Calculated properties

L12 Pt3Ni (Pm-3m)
functional: PET-OMat-S (machine-learned potential)
remark: not the ground state
volume: 14.5 Å³/atom

tetragonal TiTaRuCu (P4mm)
functional: PET-OMat-S (machine-learned potential)
volume: 15.0 Å³/atom